First-principles data

Compound; Case; Theory; Remark; Isotropic ¹⁷O HFCC [MHz]; ¹⁷O dipolar hyperfine coupling T (A∥ = a_iso + 2T) [MHz]; Electric quadrupole interaction constant eQV_zz/h of O-17 [MHz]; N↑ − N↓ in the atom's Voronoi cell [electrons]
α-quartz silica; nitrogen-copper pair (N_O–Cu_i), charge +2, spin 1, about C1 symmetry, nucleus: O with 2 Si at 1.68 Å and 1 Cu at 1.91 Å, 3.75 Å from the atom with the most spin; PBEsol on HSE06 geometries; -; -5.46; -3.78; 5.01; 0.040
m-hafnium oxide; interstitial molybdenum atom, charge +2, spin 1, about Ci symmetry, nucleus: O with 4 Hf at 2.16 to 2.30 Å, 3.12 Å from the atom with the most spin, mean of 2 alike; DD-PBE0 on HSE06 geometries; the ground state is unsure; -3.30; -1.57; -0.79; 0.023